Calculated properties

formula; space group; system; theory; remark; result
SnSi5C6; Cm; boron-on-silicon substitution (site 2 of 5), site fraction 1/15; GFN1-xTB (tight binding); -; "calculated widest gap near the Fermi level 2.482 eV; calculated gap between filled and empty levels 0.000 eV"
Y2IrPt3Al4; P-4m2; gallium-on-aluminum substitution (site 1 of 3), site fraction 1/16; GGA-PBEsol; -; density of states within about 0.4 eV of the Fermi level 0.541 states/eV per atom
B2PSb; R3m; neutral antimony vacancy (site 1 of 2), 32-atom supercell; HSE06 hybrid DFT; -; "calculated widest gap near the Fermi level 0.531 eV; calculated gap between filled and empty levels 0.531 eV; net spin moment of the cell 1 μB; largest spin moment on one atom 0.350 μB"
Mg3PdIn; C2/m; -; SCAN+rVV10; -; density of states within about 0.2 eV of the Fermi level 0.274 states/eV per atom
Sc4SbTe3; Cmmm; -; GGA-PBEsol; -; density of states within about 0.4 eV of the Fermi level 0.646 states/eV per atom
CaY2Cu6; P6/mmm; -; HSE06 hybrid DFT; -; density of states within about 0.2 eV of the Fermi level 0.434 states/eV per atom
CoPd4Ni3; P3m1; (11-20) surface, 5.3 Å film; HSE06 hybrid DFT; -; net magnetic moment 0.78 μB/atom
LiAgGa2S4; I-42m; tin-on-gallium substitution, site fraction 1/8; MVS; -; "calculated widest gap near the Fermi level 1.458 eV; calculated gap between filled and empty levels 0.000 eV"
BaSr2Zn4 (1 0 0) surface; Immm; 6.6 Å thin film; r2SCAN+SOC; doubtful: it includes the strain energy of another functional's geometry; surface energy 0.60 J/m2
NiAs-type NbS (10-10) surface; -; 8.5 Å thin film; GGA-PBEsol; -; density of states within about 0.2 eV of the Fermi level 0.599 states/eV per atom
Ca3Pd2Ga3Ge; P31m; neutral germanium-on-gallium antisite defect, 27-atom supercell; HSE06 hybrid DFT; -; density of states within about 0.4 eV of the Fermi level 0.314 states/eV per atom
Ti8V4PdAu3; Cm; -; HSE12s; -; density of states within about 0.4 eV of the Fermi level 0.586 states/eV per atom
HfTiNbPd (1 1 0) surface; P4mm; 9.2 Å thin film; r2SCAN+D3(BJ)-ATM; -; surface energy 2.27 J/m2
La3Sb2S; P-3m1; -; BEEF-vdW; doubtful: it includes the strain energy of another functional's geometry; formation energy -1.55 eV/atom
Al2Te2Se; I4_1md; -; r2SCAN meta-GGA; -; "density 3.691 g/cm³; mean distance to the nearest neighbour 2.469 Å; lattice constant a 7.558 Å; lattice constant c 12.23 Å; mean distance from Te to its 3 nearest neighbours 2.667 Å"
RbNa2Bi; Fm-3m; (110) surface, 16.9 Å film; HISS; -; calculated smallest direct gap 0.502 eV